First-principles data

1. LaAl₂Si₂ (P-3m1, No. 164), +1% biaxial strain in the (0001) plane: DFT (PBEsol) lowest zone-center optical phonon frequency (negative if imaginary) 131.1 cm⁻¹
2. Cu₃AsSeS₃ (R3m, No. 160): r2SCAN+D4 density of electronic states g(E) within roughly 0.4 eV on either side of the Fermi level 0.361 states/eV per atom, mixing enthalpy with respect to P-43m Cu₃AsS₄ and P-43m Cu₃AsSe₄ 5.141 meV atom⁻¹
3. CoIn2 (I4/mcm): vdW-DF-cx ΔEf 0.00 eV atom⁻¹
4. Si3Ge2Sn (I-4m2), +2.4% uniaxial strain along [001], other dimensions held: DFT (LDA) strain energy 4.908 meV atom⁻¹, uniaxial tensile stress (negative in compression) 2.974 GPa
5. Pb₅SeTe₄ (C2/m, No. 12): PET-OMat-S (machine-learned potential) V/N 34.3 Å^3/atom
6. Ba₂CuAuO₄ (P4/mmm, No. 123), -3% biaxial strain in the (100) plane: hybrid DFT (HSE06) (remark: doubtful: the cells may be in different spin or electronic states, so their differences needn't come from the stated change) lowest zone-center optical phonon frequency (negative if imaginary) 76.14 cm⁻¹
7. CaH₄O₂BrCl (Cm, No. 8), on the lattice of SrH4O2BrCl: DFT (r2SCAN) (remark: without LO-TO splitting) top zone-centre optical mode 3676 cm⁻¹
8. RhCu2 (P-3m1): HISS density of electronic states g(E) within roughly 0.2 eV on either side of the Fermi level 0.320 states/eV per atom, ⟨vF⟩ 9.349 10⁵ m/s
9. Ga₆AlN₇ (R3m, No. 160): PET-MAD-S 1.6 (machine-learned potential) polycrystalline shear modulus in the Voigt-Reuss-Hill approximation 113.2 GPa, Hill-averaged Young's modulus 283.8 GPa, c11 377.3 GPa, c12 115.8 GPa, c13 82.69 GPa, c33 410.9 GPa
10. Co₈Sn (I4/mmm, No. 139): PBEsol+SOC theoretical E_gap 0.00 eV
11. In₄GaN₄Sb (R3m, No. 160): r2SCAN+D3(BJ) ΔEf -0.09 eV atom⁻¹
12. TaZrVN₃ (P3, No. 143): SCAN+rVV10 density of electronic states g(E) within roughly 0.4 eV on either side of the Fermi level 0.319 states/eV per atom